Formula, Symmetry, System, Functional, Remark, Result
HfZrO4, Pc, "Ga on Hf's site next to interstitial H, polar orthorhombic phase, Hf and Zr in alternate (001) planes, charge 0, C1 symmetry, local vibrational mode: the 2nd highest of 2, a bend or wag of H across its bond to O", r2SCAN, -, share of the mode's kinetic energy (on the defect's H) 0.95; share of the mode's kinetic energy (on an O 0.98 Å from the defect's H) 0.03
an isolated pair of neutral O and Kr atoms, -, "lowest electronic state found, head-on collision, by centre-of-mass energy", scalar-relativistic Hartree-Fock, not checked against measurements, distance of closest approach (at 1 eV) 2.240 Å; distance of closest approach (at 3 eV) 1.892 Å; distance of closest approach (at 10 eV) 1.312 Å; distance of closest approach (at 30 eV) 1.078 Å; distance of closest approach (at 100 eV) 0.850 Å; distance of closest approach (at 300 eV) 0.637 Å
"4-atom Rh nanocluster on the CH3-capped Si(111) surface, one CH3 per top Si atom", -, no reaction with the surface, HSE06+D3(BJ)//r²SCAN+rVV10, "the same calculation in r2SCAN+rVV10 missed its lab check; rests on an intact structure that is metastable against reacting with the surface; the flat form may be barely stable, or a saddle; the flat form isn't level", energy of the heaped or upright form less the flat-lying form -2.75 eV
amorphous InGaZnO4, -, "O atom (bonded to 1 In, 1 Ga and 1 Zn at 1.83 to 2.16 Å), quenched structure 2, no defects", r²SCAN with semicore states, such values missed their lab check; a learned potential made the glass, quadrupole coupling C_Q of ¹⁷O 4.82 MHz
gaseous CO2, -, name: carbon dioxide, ωB97X-D3(BJ), -, zero-point energy 0.323 eV
CoAl, Pm-3m, "freestanding NW (wire axis ∥ [110], D = 1.31 nm), 48-atom Al24Co24 repeat unit", r²SCAN on rescaled PBEsol geometries, -, density of states at the Fermi level 0.309 states/(eV atom)
reaction Co(CH2CHCH2)(CO)3(g) + Si2H6(g) → CoSi2(s) + 1/2 C2H4(g) + C2H2(g) + 3 CO(g) + 7/2 H2(g), -, -, rev-vdW-DF2, "this method missed its lab check, putting depositions too far uphill", electronic reaction energy 2.98 eV; reaction free energy with each gas at 1 bar (200 °C) -1.11 eV; reaction free energy with each gas at 1 bar (300 °C) -1.86 eV; reaction free energy with each gas at 1 bar (400 °C) -2.61 eV
amorphous Si3N4 with 4.3 NH2 and 4.3 NH per nm², -, "reaction [C5H7O2]* + HfCpCl3 → Cl* + [C5H7O2]Hf(C5H5)Cl2 (HfCpCl3 = trichloro(cyclopentadienyl)hafnium) at a full inhibitor layer of acetylacetone (enol) (bound by Hacac + NH2* → C5H7O2* + NH3; 3.4 per nm²), less one molecule per cell,, 1.16 nm² cell", ωB97M-V//r²SCAN+rVV10, not checked against measurements; its edge-sharing tetrahedra may be unusually reactive; one patch of a glass that a learned potential made; the slab has a lower form, transition-state energy (relative to the separated reactants) 1.15 eV; activation barrier (from the adsorbed state) 2.22 eV; reaction energy (from the separated reactants to the adsorbed products) -1.09 eV; reaction energy (from the separated reactants to the separated products) -0.08 eV